{"compound": "As3 Cu1 Sn2", "space_group": "Cc", "method": "r2SCAN+rVV10", "nearest-neighbour Cu–As distance [Å]": 2.35, "nearest-neighbour Sn–As distance [Å]": 2.60}
{"compound": "WO3", "space_group": "P21/c", "method": "r2SCAN with HSE06 band edges", "p-type doping limit above the VBM [eV]": 1.58, "n-type pinning energy below the conduction band minimum [eV]": -0.84}
{"compound": "antiperovskite Sr3SnO", "space_group": "Pm-3m", "system": "(100) surface, ending in half a plane of Sr2O over SrSn", "method": "r2SCAN+rVV10", "electron work function [eV]": 1.93}
{"compound": "chalcopyrite MgSiP2", "system": "interstitial H atom (H(i))", "method": "DD-RSH-CAM", "trap level Et − Ev (−1/+1) [eV]": 1.73, "trap depth Ec − Et (−1/+1) [eV]": 0.45}